Computed values

W4S3Se5 [Cm], Cm order with 55% unlike pairs / GFN1-xTB (tight binding) / energy relative to the Cm order with 50% unlike pairs -1.350 meV/atom